Simulation summary

We ran HSE06 on H interstitial close to the Si(111)/SiO$_{2}$ interface (amorphous SiO$_{2}$ layer, 2.0 Å away from interface 2, bonded to 1 oxygen when the charge is +1 and to 1 hydrogen when it is -1) (remark: one site in one model; the defect moves or rebonds away from this site; this method missed its lab check) and found that its isotropic Si-29 hyperfine coupling of the atom with the most spin (charge state 0) is -283.6 MHz.